Calculated properties

Task: estimate the PBE+D3 result for Al3GaN4 (I-42m) (remark: doubtful).
Answer: hole mass (harmonic mean over directions) 0.620 m_e

Q: What does DFT (PBEsol) give for STeZn2 (P3m1) (at 0.5 GPa) (remark: doubtful: the gap is so narrow that the bands may be inverted)?
A: The hole mass (harmonic mean over directions) is 0.222 m_e.

Q: What does DFT (PBEsol) give for OZn (F-43m) (at 12 GPa)?
A: The hole mass (harmonic mean over directions) is 0.392 m_e, the shear modulus (Hill average) is 27.43 GPa, the Young's modulus (Hill average) is 78.68 GPa, the elastic constant C11 is 213.6 GPa and the elastic constant C12 is 191.3 GPa.
When OZn (P63mc) at ambient pressure is measured, the hole mass is 0.59 m_e (overall value) and the Young's modulus is 122 GPa (single crystal). When OZn (wurtzite, P63mc) at ambient pressure is measured, the shear modulus is 44 GPa (ceramic).

Q: What does TASK give for wurtzite CdS (P63mc) (at 6 GPa)?
A: The hole mass (harmonic mean over directions) is 0.471 m_e.
In experiments on CdS (P63mc) at ambient pressure, the hole mass is 0.8 m_e (300 K).

Q: What does PBE+D3(BJ) give for sinoite (N2OSi2) (at 12 GPa)?
A: The hole mass (harmonic mean over directions) is 1.351 m_e.

Q: What does DFT-LDA give for cubic antiperovskite Ca3NSb (remark: doubtful: the gap is so narrow that the bands may be inverted)?
A: The hole mass (harmonic mean over directions) is 0.113 m_e.

Q: What does PBE+D3 give for MgZnTe2 (P-4m2) (+1% biaxial strain in the (001) plane, other dimensions held)?
A: The hole mass (harmonic mean over directions) is 0.267 m_e, the energy relative to the unstrained cell is 1.726 meV/atom and the mean in-plane stress, positive in tension is 0.858 GPa.

Q: What does PBE+D3 give for AlGaN2 (P3m1)?
A: The hole mass (harmonic mean over directions) is 0.647 m_e.